Simulation summary

1. CoFe$_{3}$Sn$_{8}$ (space group P422, tetragonal): BLYP (remark: not the ground state; doubtful: it includes the strain energy of another functional's geometry) alloy formation enthalpy from the I4/mcm parent compounds FeSn$_{2}$ and CoSn$_{2}$ 5.387 meV per atom
2. CoFeSn$_{4}$ (space group I422, tetragonal): WC (remark: doubtful: it includes the strain energy of another functional's geometry) alloy formation enthalpy from the I4/mcm parent compounds FeSn$_{2}$ and CoSn$_{2}$ 32.34 meV per atom